According to HSE, the I<sub>Ge</sub> defect in alpha-Ge has a nearest-neighbour I–Ge distance, charge state -1 of 2.70 Å and an off-center distance of the I dopant, charge state -1 of 1.03 Å.